Calculated properties

- aqueous conversion of [VO(C3H2O4)(H2O)3] (distorted octahedral, doublet, ligand bound by 2 carboxyl O) to [VO(C3H2O4)(H2O)2] (square pyramidal, doublet, ligand bound by 2 carboxyl O), balanced by liquid water; ligand, in any protonation state: malonate: r2SCAN-D4/SMD//B3LYP-D4 with no outer waters (remark: not checked against measurements) standard Gibbs energy change at 25 °C 3.0 kJ/mol
- aqueous conversion of [Y(C5H7O2)(OH)(H2O)5]⁺ (square antiprismatic, singlet, ligand bound by 2 carbonyl O) to [Y(C5H7O2)(OH)(H2O)3]⁺ (octahedral, singlet, ligand bound by 2 carbonyl O), balanced by liquid water; ligand, in any protonation state: acetylacetonate: LC-ωPBE-D3(BJ)/SMD//B3LYP-D4 with no outer waters (remark: not checked against measurements) standard Gibbs energy change at 25 °C -3.4 kJ/mol
- aqueous conversion of [MoO(C3H2O4)(OH)(H2O)2] (distorted octahedral, doublet, ligand bound by 2 carboxyl O) to [MoO(C3H2O4)(OH)(H2O)] (trigonal bipyramidal, doublet, ligand bound by 2 carboxyl O), balanced by liquid water; ligand, in any protonation state: malonate: ωB97M-V/SMD//B3LYP-D4 with no outer waters (remark: not checked against measurements) standard Gibbs energy change at 25 °C 7.9 kJ/mol
- aqueous conversion of [Mn(HNO3)(OH)(H2O)4]²⁺ (octahedral, quintet, ligand bound by 1 O, protonated at O) to [Mn(NO3)(H2O)5]²⁺ (octahedral, quintet, ligand bound by 1 O), balanced by liquid water; ligand, in any protonation state: nitrate: LC-ωPBE-D3(BJ)/SMD//B3LYP-D4 with no outer waters (remark: not checked against measurements) standard Gibbs energy change at 25 °C -6.7 kJ/mol